Simulation summary

triclinic C16H14N2O2S (#2) was studied in r²SCAN+rVV10 shifted to the HSE06 gap, where its static refractive index n(0) equals 1.83, its high-frequency relative permittivity equals 3.35, its refractive index n (λ = 589 nm) equals 1.89, its optical anisotropy Δn in the long-wavelength limit equals 0.308, its optical birefringence at 589 nm equals 0.357 and its constringence equals 17.